First-principles data

We ran r2SCAN on an In atom (bonded to 5 O; 3.88 Å from the defect) at interstitial H (charge -1; as H on metal; nearest metals Zn at 1.8 Å, In at 1.9 Å, Ga at 2.6 Å, Ga at 3.0 Å and In at 3.0 Å) in amorphous indium gallium zinc oxide with an atomic ratio of In:Ga:Zn = 3:2:1 (remark: not checked against measurements; a learned potential made the glass; usually not the lowest form at this charge; without the cell's charged background, about 0.2 eV higher per unit of positive charge; with the core hole its sign may differ) and found that its initial-state ΔBE(In 1s) vs. the In mean in the defect-free film is -0.14 eV and its ΔE$_B$(In 1s, initial state) with respect to the same site in the defect-free cell is -0.09 eV.
We ran r2SCAN on an In atom (bonded to 3 O; to 4 O without the defect; 1.88 Å from the defect) at an O vacancy holding one H (charge -1; as H on metal; the missing O was bonded to 2 In and 2 Zn; nearest metals Zn at 1.8 Å, In at 1.9 Å, In at 1.9 Å, Zn at 2.5 Å and Zn at 3.1 Å) in amorphous indium gallium zinc oxide with an atomic ratio of In:Ga:Zn = 5:1:6 (remark: not checked against measurements; a learned potential made the glass; the structure isn't a minimum in HSE06; metals trap two of the electrons, and in HSE06 such forms are almost never as stable as charge +1; without the cell's charged background, about 0.2 eV higher per unit of positive charge; with the core hole its sign may differ) and found that its initial-state ΔBE(In 1s) vs. the In mean in the defect-free film is 0.60 eV and its ΔE$_B$(In 1s, initial state) with respect to the same site in the defect-free cell is 0.37 eV.
We ran r2SCAN on an In atom (with a share of the trapped electrons; neighbours O at 2.18, 2.19, 2.23 and 2.56 Å; nearest metal In at 2.95 Å; 1.73 Å from the defect) at an O vacancy with one H 3.5 Å away (charge -1; as H on metal; the missing O was bonded to 2 In and 1 Ga; the metals nearest to the vacant site are In at 1.7 Å, In at 1.8 Å, In at 2.1 Å, In at 3.0 Å and In at 3.6 Å) in amorphous indium gallium zinc oxide with an atomic ratio of In:Ga:Zn = 4:1:1 (remark: not checked against measurements; a learned potential made the glass; it may ionize in a larger cell; metals trap two of the electrons, and in HSE06 such forms are almost never as stable as charge +1; without the cell's charged background, about 0.2 eV higher per unit of positive charge; with the core hole its sign may differ) and found that its initial-state ΔBE(In 1s) vs. the In mean in the defect-free film is 0.45 eV and its ΔE$_B$(In 1s, initial state) with respect to the same site in the defect-free cell is 0.20 eV.
We ran r2SCAN on an In atom (bonded to 5 O; 3.03 Å from the defect) at interstitial H (charge -1; as a hydroxyl; nearest metals Zn at 2.3 Å, Zn at 2.6 Å, In at 2.7 Å, In at 2.7 Å and In at 3.0 Å) in amorphous In-Zn oxide (In:Zn = 5:1) (remark: not checked against measurements; a learned potential made the glass; it may ionize in a larger cell; metals trap two of the electrons, and in HSE06 such forms are almost never as stable as charge +1; includes a lasting rearrangement of the glass; without the cell's charged background, about 0.2 eV higher per unit of positive charge; with the core hole its sign may differ) and found that its initial-state ΔBE(In 1s) vs. the In mean in the defect-free film is 0.32 eV and its ΔE$_B$(In 1s, initial state) with respect to the same site in the defect-free cell is 0.04 eV.
We ran r2SCAN on an In atom (bonded to 6 O; 3.67 Å from the defect) at an O vacancy holding one H (charge +1; as H on metal; the missing O was bonded to 1 In and 3 Zn; nearest metals Zn at 1.7 Å, In at 1.9 Å, Zn at 2.2 Å, Zn at 2.7 Å and In at 3.3 Å) in indium zinc oxide (amorphous, 1 In per 2 Zn) (remark: not checked against measurements; a learned potential made the glass; without the cell's charged background, about 0.2 eV higher per unit of positive charge; with the core hole its sign may differ) and found that its initial-state ΔBE(In 1s) vs. the In mean in the defect-free film is -0.32 eV and its ΔE$_B$(In 1s, initial state) with respect to the same site in the defect-free cell is -0.12 eV.
When an In atom (bonded to 6 O; 3.61 Å from the defect) at an O vacancy holding two H (charge 0; as two H on metals; the missing O was bonded to 1 In and 2 Zn; nearest metals Zn at 2.0 Å, In at 2.1 Å, Zn at 2.3 Å, In at 3.4 Å and In at 3.4 Å) in indium zinc oxide (amorphous, 2 In per 1 Zn) is calculated with r2SCAN (remark: not checked against measurements; a learned potential made the glass; with the core hole its sign may differ), the initial-state ΔBE(In 1s) vs. the In mean in the defect-free film is -0.36 eV and the ΔE$_B$(In 1s, initial state) with respect to the same site in the defect-free cell is 0.04 eV.
We ran r2SCAN on an In atom (bonded to 6 O; 3.81 Å from the defect) at interstitial H (charge +1; as a hydroxyl; nearest metals In at 2.4 Å, In at 2.7 Å, In at 2.8 Å, In at 2.9 Å and In at 3.7 Å) in amorphous form of In$_2$O$_3$ (remark: not checked against measurements; a learned potential made the glass; without the cell's charged background, about 0.2 eV higher per unit of positive charge; with the core hole its sign may differ) and found that its initial-state ΔBE(In 1s) vs. the In mean in the defect-free film is -0.18 eV and its ΔE$_B$(In 1s, initial state) with respect to the same site in the defect-free cell is 0.01 eV.
We ran r2SCAN on an In atom (bonded to 6 O; 3.19 Å from the defect) at interstitial H (charge +1; as a hydroxyl; nearest metals Ga at 2.5 Å, In at 2.9 Å, In at 2.9 Å, Ga at 3.0 Å and Ga at 3.2 Å) in indium gallium oxide (amorphous, 1 In per 2 Ga) (remark: not checked against measurements; a learned potential made the glass; the structure isn't a minimum in HSE06; without the cell's charged background, about 0.2 eV higher per unit of positive charge; with the core hole its sign may differ) and found that its initial-state ΔBE(In 1s) vs. the In mean in the defect-free film is -0.51 eV and its ΔE$_B$(In 1s, initial state) with respect to the same site in the defect-free cell is -0.02 eV.
We ran r2SCAN on an In atom (bonded to 5 O; to 6 O without the defect; 3.32 Å from the defect) at an O vacancy holding two H (charge 0; as two H on metals; the missing O was bonded to 3 In and 1 Ga; nearest metals In at 2.1 Å, Ga at 2.2 Å, In at 2.3 Å, In at 2.4 Å and In at 3.3 Å) in indium gallium oxide (amorphous, 3 In per 1 Ga) (remark: not checked against measurements; a learned potential made the glass; with the core hole its sign may differ) and found that its initial-state ΔBE(In 1s) vs. the In mean in the defect-free film is 0.10 eV and its ΔE$_B$(In 1s, initial state) with respect to the same site in the defect-free cell is 0.05 eV.
We ran r2SCAN on an In atom (bonded to 5 O; 3.64 Å from the defect) at interstitial H (charge -1; as H on metal; nearest metals Ga at 1.6 Å, Zn at 2.2 Å, Zn at 2.6 Å, Ga at 3.1 Å and Ga at 3.2 Å) in amorphous In-Ga-Zn oxide (In:Ga:Zn = 1:2:1) (remark: not checked against measurements; a learned potential made the glass; usually not the lowest form at this charge; includes a lasting rearrangement of the glass; without the cell's charged background, about 0.2 eV higher per unit of positive charge; with the core hole its sign may differ) and found that its initial-state ΔBE(In 1s) vs. the In mean in the defect-free film is -0.35 eV and its ΔE$_B$(In 1s, initial state) with respect to the same site in the defect-free cell is 0.07 eV.
We ran r2SCAN on an In atom (with a share of the trapped electrons; neighbours O at 2.08, 2.25 and 2.37 Å; nearest metal Zn at 2.81 Å; 2.73 Å from the defect) at interstitial H (charge -1; as a hydroxyl; nearest metals In at 2.3 Å, Zn at 2.5 Å, In at 2.5 Å, In at 2.7 Å and Zn at 3.0 Å) in amorphous indium gallium zinc oxide with an atomic ratio of In:Ga:Zn = 5:1:3 (remark: not checked against measurements; a learned potential made the glass; metals trap two of the electrons, and in HSE06 such forms are almost never as stable as charge +1; includes a lasting rearrangement of the glass; without the cell's charged background, about 0.2 eV higher per unit of positive charge; with the core hole its sign may differ) and found that its initial-state ΔBE(In 1s) vs. the In mean in the defect-free film is 0.56 eV and its ΔE$_B$(In 1s, initial state) with respect to the same site in the defect-free cell is 0.27 eV.
We ran r2SCAN on an In atom (bonded to 5 O and 1 H; to 6 O without the defect; 1.92 Å from the defect) at interstitial H (charge -1; as H on metal; nearest metals In at 1.9 Å, In at 1.9 Å, In at 2.8 Å, Ga at 3.0 Å and Ga at 3.1 Å) in amorphous indium gallium zinc oxide with an atomic ratio of In:Ga:Zn = 2:3:1 (remark: not checked against measurements; a learned potential made the glass; usually not the lowest form at this charge; includes a lasting rearrangement of the glass; without the cell's charged background, about 0.2 eV higher per unit of positive charge; with the core hole its sign may differ) and found that its initial-state ΔBE(In 1s) vs. the In mean in the defect-free film is -0.21 eV and its ΔE$_B$(In 1s, initial state) with respect to the same site in the defect-free cell is -0.22 eV.
We ran r2SCAN on an In atom (bonded to 5 O; 2.55 Å from the defect) at interstitial H (charge -1; as H on metal; nearest metals Zn at 1.6 Å, In at 2.3 Å, In at 2.6 Å, Zn at 3.7 Å and Ga at 3.7 Å) in amorphous In-Ga-Zn oxide (In:Ga:Zn = 3:1:1) (remark: not checked against measurements; a learned potential made the glass; usually not the lowest form at this charge; includes a lasting rearrangement of the glass; without the cell's charged background, about 0.2 eV higher per unit of positive charge; with the core hole its sign may differ) and found that its initial-state ΔBE(In 1s) vs. the In mean in the defect-free film is -0.13 eV and its ΔE$_B$(In 1s, initial state) with respect to the same site in the defect-free cell is -0.27 eV.
When an In atom (bonded to 5 O; 3.62 Å from the defect) at an O vacancy holding two H (charge 0; as two H on metals; the missing O was bonded to 2 Ga and 1 Zn; nearest metals Ga at 1.6 Å, Ga at 2.1 Å, Zn at 2.1 Å, Ga at 3.2 Å and In at 3.5 Å) in amorphous indium gallium zinc oxide with an atomic ratio of In:Ga:Zn = 10:1:1 is calculated with r2SCAN (remark: not checked against measurements; a learned potential made the glass; includes a lasting rearrangement of the glass; with the core hole its sign may differ), the initial-state ΔBE(In 1s) vs. the In mean in the defect-free film is 0.13 eV and the ΔE$_B$(In 1s, initial state) with respect to the same site in the defect-free cell is 0.08 eV.